Compound	Theory	Calculated minimum direct band gap [eV]
clinopyroxene CaMnGe2O6	HSE06	3.12